First-principles data

Q: What does DFT-PBE give for Si2GeO6 [C222]?
A: The E_f is -2.38 eV per atom.

Task: estimate the Stillinger-Weber (force field) result for ordered Hg0.5Zn0.5S [P3m1].
Answer: bulk modulus B 85 GPa